Calculated properties

fluorinated monoclinic HfO2(001), with 7.6 bridging F per nm², then modified (added HF: 0.9 per nm²), recoil ejection of OH from the surface, single trajectory, recoil energy 7.634 eV, whole OH group kicked along the outward surface normal, 2 O–Hf bonds to the surface, group's O atom 0.96 Å below the topmost atom, 1.06 nm² cell, 0 K | r2SCAN molecular dynamics | normal translational energy of OH at t = 5.96 fs: 6.20 eV | normal translational energy of OH at t = 12.97 fs: 3.81 eV | normal translational energy of OH at t = 21.56 fs: 2.13 eV | normal translational energy of OH at t = 33.56 fs: 1.25 eV | normal translational energy of OH at t = 46.82 fs: 0.91 eV | normal translational energy of OH at t = 63.74 fs: 0.66 eV